crystal & symmetry & case & method & remark & result \\
\hline
otherwise H-covered Si (001)-2×1 surface with +1.5% in-plane lattice strain & - & reaction Cl* + H* → HCl(g) (recombinative desorption; both atoms leave one Si atom) with both atoms from the first of two neighbouring top atoms that aren't dimerised (SiH-Cl and SiH-H), 2.44 nm² slab cell & r2SCAN+rVV10 & this method missed its lab check on barriers & activation barrier 2.72 eV; reverse barrier (from the adsorbed products) 0.49 eV \\
bcc Fe & Im-3m & Cu on Fe's site & RPBE & - & local moment on the solute 0.2 μB; change in the total moment from the defect -0.5 μB \\
monoclinic ZrO$_{2}$ & No. 14 & oxygen-site tellurium (Te$_\text{O}$), oxygen site having 4 zirconium neighbours, mean distance 2.21 Å, excess of spin-up over spin-down worth 0 μB at charge +6 and 1 μB at charge +5 & hybrid DFT (HSE06) & it has rearranged away from the named sites; one charge is never the lowest (negative U); an unsure charge correction; one vibration describes it poorly; such values missed their lab check & Huang Rhys factor (charge +6, from the geometry of charge +5) 28; effective phonon energy (charge +6, along the +6/+5 configuration coordinate) 58 meV; Huang Rhys factor (charge +5, from the geometry of charge +6) 54; effective phonon energy (charge +5, along the +6/+5 configuration coordinate) 37 meV; emission width at 0 K (electron capture at charge +6) 0.43 eV \\
the reaction MoF6* → MoF5* + F* on Si-terminated Mo3Si(110) & - & - & harmonic transition-state theory on rev-vdW-DF2 & this method missed its lab check on barriers; the barrier may be too low, as DFT didn't follow the whole path & log10 of the forward rate constant in s⁻¹ (200 °C) 5.3; log10 of the forward rate constant in s⁻¹ (300 °C) 6.4; log10 of the forward rate constant in s⁻¹ (400 °C) 7.1; log10 of the backward rate constant in s⁻¹ (300 °C, per site at unit coverages) -3.5; log10 of the reaction probability per collision from the gas (300 °C) 0.0 \\
one Ag atom on free-standing pristine monolayer 1H-MoS$_{2}$, at 2% biaxial tension & - & - & HSE06+rVV10 on r2SCAN+rVV10 geometries & the same calculation in r2SCAN+rVV10 missed its lab check & binding energy (at its deepest site, against the free atom, positive if bound) 0.86 eV; energy relative to the free atom (at the transition state for passing through) 3.57 eV \\
amorphous SiO$_{2}$ surface bearing 4.1 OH groups per nm² & - & reaction O-H* + butanal → O-(butanal·H)*, lateral cell area: 1.45 nm² & HSE06-D3(BJ)//r2SCAN+rVV10 & r2SCAN+rVV10 missed its lab check on barriers; one patch of a glass that a learned potential made; the slab has a lower form & activation barrier (from the adsorbed state) 1.35 eV; transition-state energy (relative to the separated reactants) 0.12 eV \\
ZnO (P63mc) at a doping level of 2.6×10²¹ cm⁻³ (6.25% substitution of Zn by Mo) & - & neutral dopants in a periodic supercell, undoped r2SCAN lattice parameters, without SOC & TASK on r2SCAN geometries & the same calculation in HSE06 missed its lab check; dopant states pin the Fermi level, so the carrier count is an estimate & calculated change in the band gap on doping (between the host-like band edges) -0.019 eV \\
Ni(CO)$_{3}$(NH$_{3}$) → Ni(CO)$_{2}$(NH$_{3}$) + CO (gas phase) & - & - & ωB97M-V//ωB97X-D3(BJ) & not checked against measurements & bond dissociation energy at 0 K 0.94 eV \\
clean AlN(10-10) & - & reaction Mg (adatom) + Al (top layer) → Mg (top layer) + Al (adatom) (an adatom's exchange into the top layer), 1.23 nm² cell & r2SCAN+rVV10 & - & zero-point correction to the activation barrier (from an intermediate) -0.05 eV; zero-point correction to the reaction energy 0.01 eV \\
clean Cu(111) & - & reaction tBuCOOH → O2CtBu* + H* (by O-H scission; tBuCOOH = pivalic acid), 0.88 nm² supercell, gas pressure 10 Pa & transition-state theory on r2SCAN+rVV10 & this method missed its lab check on sticking probabilities & Arrhenius activation energy of the reaction from the adsorbed state (250 °C) 0.46 eV; log10 of the prefactor of the reaction from the adsorbed state in s⁻¹ (250 °C) 12.8; log10 of the rate constant of the reaction from the adsorbed state in s⁻¹ (250 °C) 8.4; log10 of the reverse rate constant in s⁻¹ (250 °C) 3.3; log10 of the reaction probability per collision (250 °C) -1.3 \\
NH2 adsorbed on Ru(0001) precovered with 2.5 acac per nm² & - & 1.59 nm² cell, acac: acetylacetonate & rev-vdW-DF2 & - & shortest bond from adsorbate N to surface Ru 2.12 Å; N-H bond length within the adsorbate 1.03 Å \\
N_O defect in melt-quenched amorphous InGaZnO$_{4}$ (quench rate: 3 K/ps) & - & O site originally coordinated by Zn (1.99 Å) and two In (2.03 and 2.05 Å) & DFT (r2SCAN) & a learned potential made the glass; not checked against measurements, and a related check on crystals missed; the RPA puts such levels lower in energy; one site in one model & transition level below conduction band (+1/-1) 0.83 eV \\
the reaction cyclo[CCCH(O)CHCHCH]* → cyclo[CCCCH(O)CHCH]* + H* on Mo(321) & - & - & harmonic transition-state theory on RPBE//rev-vdW-DF2 & - & log10 of the forward rate constant in s⁻¹ (200 °C) 3.6; log10 of the forward rate constant in s⁻¹ (300 °C) 5.3; log10 of the forward rate constant in s⁻¹ (400 °C) 6.5; log10 of the backward rate constant in s⁻¹ (300 °C, per site at unit coverages) 4.6 \\
dissociation of CH$_{2}$N* into CH$_{2}$* and N* on the Si-terminated TiSi(210) surface (lattice parameters b < c < a) & - & - & r2SCAN+rVV10//rev-vdW-DF2 & the same calculation in rev-vdW-DF2 missed its lab check & activation barrier from the adsorbed reactant 1.68 eV \\
amorphous indium gallium oxide with an atomic In:Ga ratio of 1:5 & - & Ga atom (neighbours O at 1.85, 1.85, 1.88 and 1.90 Å; nearest metal Ga at 3.00 Å; 2.34 Å from the defect) at an O vacancy holding one H (charge 0; as H on metal; the missing O was bonded to 1 In and 3 Ga; nearest metals Ga at 1.9 Å, Ga at 2.1 Å, In at 2.3 Å, Ga at 2.3 Å and In at 3.5 Å) & LAK on r2SCAN geometries & not checked against measurements; a learned potential made the glass; it may ionize in a larger cell; the isotropic part lacks core polarization; this form is never the stable one in HSE06 & isotropic ⁶⁹Ga hyperfine coupling 64.3 MHz; principal ⁶⁹Ga hyperfine value (smallest in size) 59.1 MHz; principal ⁶⁹Ga hyperfine value (middle in size) 59.5 MHz; principal ⁶⁹Ga hyperfine value (largest in size) 74.3 MHz \\
amorphous indium zinc oxide with an atomic In:Zn ratio of 1:3 & - & Zn atom (bonded to 4 O; 3.57 Å from the defect) at an O vacancy (charge +2; the missing O was bonded to 4 Zn; nearest metals Zn at 2.4 Å, Zn at 2.5 Å, Zn at 2.6 Å, Zn at 2.6 Å and Zn at 3.3 Å) & HSE06 on r2SCAN geometries & such values missed their lab check; a learned potential made the glass; includes a lasting rearrangement of the glass; the sign means little, as η is near 1 & quadrupole coupling C_Q of ⁶⁷Zn 21.0 MHz \\